Pt<sub>3</sub>PdSi<sub>2</sub> in C222, orthorhombic, Au on the Pd site (AuPd), 1 in every 4 substituted
functional: revTPSS
average DOS within approximately ±0.4 eV of the Fermi level: 0.294 states/eV per atom

TaTi<sub>3</sub>Si<sub>4</sub> in Pmmm, orthorhombic, neutral vacancy on the Si sublattice (VSi) (site 1 of 2), 32 atoms/cell
functional: PBE
average DOS within approximately ±0.4 eV of the Fermi level: 0.682 states/eV per atom

Hf<sub>2</sub>CN in P4/mmm, tetragonal
functional: PBEsol
average DOS within approximately ±0.4 eV of the Fermi level: 0.214 states/eV per atom

LiAg3 in I4/mmm, Ni substituting for Ag (site 1 of 2), 6.67% Ni
functional: PBEsol
average DOS within approximately ±0.4 eV of the Fermi level: 0.327 states/eV per atom

HfTa3Nb2N6 in Cm
functional: optB88-vdW
average DOS within approximately ±0.4 eV of the Fermi level: 0.311 states/eV per atom

molybdenum mononitride in P6<sub>3</sub>/mmc, hexagonal
functional: PBEsol
average DOS within approximately ±0.4 eV of the Fermi level: 0.402 states/eV per atom

GaBSb<sub>2</sub> in P3m1, trigonal
functional: revTPSS
average DOS within approximately ±0.4 eV of the Fermi level: 0.103 states/eV per atom

fluorite-type AuGa<sub>2</sub>
functional: PBEsol
average DOS within approximately ±0.4 eV of the Fermi level: 0.310 states/eV per atom

TaWSe<sub>2</sub>Te<sub>2</sub> in P3m1, trigonal, with +2% equibiaxial strain applied parallel to (0001)
functional: LAK
remark: doubtful
average DOS within approximately ±0.4 eV of the Fermi level: 0.374 states/eV per atom

PbSnTe<sub>2</sub> in Pmma, orthorhombic, In on the Pb site (InPb), 25% In doping
functional: PBEsol
average DOS within approximately ±0.4 eV of the Fermi level: 0.225 states/eV per atom

Ta<sub>3</sub>NbS<sub>8</sub> in P-3m1, trigonal
functional: r²SCAN+D3(BJ)
average DOS within approximately ±0.4 eV of the Fermi level: 0.466 states/eV per atom
ω<sub>max</sub>(Γ) of the simulation cell: 383.1 cm-1
energy of mixing ΔE<sub>mix</sub> (reference states: TaS<sub>2</sub> and NbS<sub>2</sub>, both in space group P-3m1): -2.586 meV per atom

PTaC2, Sn substituting for P (4-fold site) in a sheet, 1 in 8
functional: PBE
average DOS within approximately ±0.4 eV of the Fermi level: 0.272 states/eV per atom